Q: What does WC give for La2FeAlO6 (Fm-3m) (remark: doubtful: it includes the strain energy of another functional's geometry)?
A: The ΔHf is -2.91 eV per atom.

Task: estimate the DFT (PBE) result for Nd2Ni2In (P4/mbm).
Answer: ΔHf -0.44 eV per atom